Simulation summary

## free-standing (111) slab of polar orthorhombic (Pca21) ZrO2 with 5 cation layers, polar axis along c, under -1.5% biaxial strain, clean surfaces
r²SCAN+rVV10 results
remark: not checked against measurements
mean nearest-neighbor cation–anion distance in cation layer 1 from the polarization's positive face: 2.118 angstrom
mean nearest-neighbor cation–anion distance in cation layer 2 from the polarization's positive face: 2.128 angstrom
mean nearest-neighbor cation–anion distance in cation layer 3 from the polarization's positive face: 2.128 angstrom
mean nearest-neighbor cation–anion distance in cation layer 4 from the polarization's positive face: 2.129 angstrom
mean nearest-neighbor cation–anion distance in cation layer 5 from the polarization's positive face: 2.113 angstrom

## reaction Ir(Me-amd)(CO)2* + H* → Ir(CO)2* + HMe-amd* on Ir(111), HMe-amd: N,N'-dimethylacetamidine, Me-amd: N,N'-dimethylacetamidinate
optB88-vdW//rev-vdW-DF2 results
remark: the same calculation in rev-vdW-DF2 missed its lab check; DFT didn't follow the whole path
transition-state energy relative to the separately adsorbed reactants: 1.10 eV

## gas-phase dissociation c-C3F6O⁻ (rearranged) → C2F3O (SMILES F[C]1OC1(F)F) + CF3⁻, parent molecule: hexafluoropropylene oxide
ωB97M-V//ωB97X-D3(BJ) results
remark: not checked against measurements
energy change on dissociation at 0 K: 4.20 eV

## reaction Si(CH3)(N(C(CH3)(NCH3))(CH3))* → Me-amd* + SiCH3* on Cu(111), Me-amd: N,N'-dimethylacetamidinate
RPBE//rev-vdW-DF2 results
forward activation barrier from the adsorbed reactant: 0.53 eV

## rock salt GaN with Ge on 6.25% of the cation sites and compensating vacancies on 2.08% of the cation sites, stress-free, one quasi-random Ga44Ge3N48 cell
r²SCAN+rVV10 results
mean Bader net atomic charge on gallium: 1.76 e
mean Bader net atomic charge on germanium: 2.14 e
mean Bader net atomic charge on nitrogen: -1.75 e

## the gas-phase reaction NbCl5(AsH3) → NbCl5 + AsH3
a collision-limit estimate on r²SCAN-D4//PBE0-D3(BJ) results
remark: not checked against measurements; at the collision or kT/h limit
log10 of an upper bound on the high-pressure rate constant in s⁻¹ at 200 °C: 13.0

## amorphous organosilicate dielectric (SiCOH) averaging 0.67 methyl groups per silicon atom (simulated as Si27C18O45H54), reaction Si-O + CH3OH → Si-OCH3 + H-O of one molecule with one Si-O bond, in the final state, for one site chosen for a low-lying TS (bond length 1.63 Å, attacked Si neighbors: 4 O, leaving O neighbors: 2 Si, Si–O–Si angle: 134°)
r²SCAN+rVV10 results
remark: the glass is a bond-switching model
Bader charge on the attacked Si atom: 3.26 e
Bader charge of the leaving oxygen: -1.50 e
net Bader charge on the reacting molecule's O: -1.39 e
net atomic charge of the transferred H from Bader analysis: 0.67 e

## rutile germanium dioxide (space group P4_2/mnm, tetragonal), boron interstitial
hybrid DFT (HSE06) results
remark: a lower state may be missing; the host's gap may be too narrow; this method missed its lab check
(+3/+1) CTL above the VBM: 3.33 eV
(+3/+1) CTL below the CBM: 0.48 eV

## gaseous MnI
PBE0-D3(BJ) results
dipole moment of the molecule, μ: 2.94 D
HOMO energy, E_HOMO: -5.74 eV
calculated E_LUMO − E_HOMO: 3.17 eV
zero-point correction: 1.4 kJ/mol
S° at T = 298 K: 273 J/(mol K)
harmonic vibrational frequency of the most intense IR band: 234 cm⁻¹

## polar orthorhombic Pca2₁ HfO2 with Y on an Hf site paired with a vacant O site at the 180° domain wall on (100), with the tetragonal pattern reversed and the polar layers in register, charge +1, defect at (0, 0, 0) and (-0.25, -0.25, 0.25) of the non-polar parent's cell, 3-fold O site, one defect per 51 Å² of wall, wall moving with oxygen crossing the cation plane
HSE06 on r²SCAN+rVV10 geometries results
remark: not checked against measurements; the wall slides freely from some places; uncorrected for its images' field, which can attract the wall
maximum cumulative energy rise as the domain wall passes the defect, easier direction: 1.367 eV
overall energy barrier for the domain wall to pass the defect, harder direction: 1.420 eV

## gaseous W(O)H2⁻, doublet, anion of: dihydridooxotungsten
ωB97M-V//ωB97X-D3(BJ) results
remark: a ground state's spin is unsure
relative electronic energy of the quartet state (doublet = 0): 0.10 eV

## a-In–Ga–Zn–O with cation ratio In:Ga:Zn = 1:3:6, O atom (bonded to 1 Ga and 3 Zn; 3.30 Å from the defect) at interstitial H (charge +1; as a hydroxyl; nearest metals Zn at 2.4 Å, Ga at 2.5 Å, Zn at 2.6 Å, Zn at 2.8 Å and Zn at 2.9 Å)
HSE06 on r²SCAN geometries results
remark: such values missed their lab check; a learned potential made the glass
¹⁷O C_Q: 2.72 MHz

## P42/mnm SnO2 containing 8.6×10²⁰ H atoms/cm³ in place of 1.56% of the O atoms, periodically doped with neutral impurities, r2SCAN cell parameters from before doping, excluding SOC
LAK on r²SCAN geometries results
remark: the same calculation in HSE06 missed its lab check
electron Drude effective mass: 0.456 m_0
ħω_p: 1.61 eV

## a-In–Ga–Zn–O with cation ratio In:Ga:Zn = 1:1:2, Zn atom (bonded to 4 O; 3.07 Å from the defect) at an O vacancy holding one H (charge -1; as H on metal; the missing O was bonded to 1 In and 2 Zn; nearest metals Zn at 1.6 Å, Zn at 1.9 Å, In at 2.0 Å, Zn at 3.0 Å and Zn at 3.1 Å)
HSE06 on r²SCAN geometries results
remark: such values missed their lab check; a learned potential made the glass; it may ionize in a larger cell; metals trap two of the electrons, and in HSE06 such forms are almost never as stable as charge +1
QCC C_Q for Zn-67: -19.5 MHz

## α-cristobalite SiO2(101) surface with a single-silanol density of 4.9 nm⁻², reaction O-InMe2* + O3 → O-InMe(CH2-OOOH)* (oxidant's insertion; following O-H* + InMe3 → O-InMe2* + CH4; the grafted In is bonded to one O and one OH of the surface), surface cell area 1.63 nm²
rev-vdW-DF2//r²SCAN+rVV10 results
remark: not checked against measurements; an electron probably moves on adsorption; the surface has already gained unpaired spins
adsorption energy before reaction (negative if bound): -0.32 eV

## hexagonal boron nitride, vacancy-hydrogen pair (Va_B–H_i), at the measured lattice, charge 0, Cs symmetry, local vibrational mode: the only one, mainly a stretch of N-H
DFT (r2SCAN) results
anharmonic fundamental frequency in the independent-mode approximation: 3073 cm⁻¹
first-overtone band position including anharmonicity: 5845 cm⁻¹
anharmonic fundamental frequency with H replaced by D: 2303 cm⁻¹
anharmonic H/D frequency ratio: 1.334
relative frequency shift due to anharmonicity Δν_anh/ν_harm: -7.5 %